Simulation summary

[HSE06 with spin-orbit coupling where it matters, at 300 K] Ba3MgSb2O9 (P63/mmc): electron density-of-states effective mass (HSE06) = 0.39 mₑ
[DFT (r2SCAN)] monoclinic TiMgHo2O6 (No. 14): density = 7.43 g cm⁻³, decomposition energy ΔE_d (compound minus competing phases) = -4 meV per atom
[DD-r²SCANH] orthorhombic CuTmS2 (No. 62) (remark: 4f levels left out): calculated band-gap energy = 2.87 eV
[DFT (r2SCAN)] tetragonal Ta3B2 (No. 127), species: CH4: negative of the reaction energy for CH4 uptake = 1.11 eV per molecule, first-step CH4 uptake by mass = 0.70 %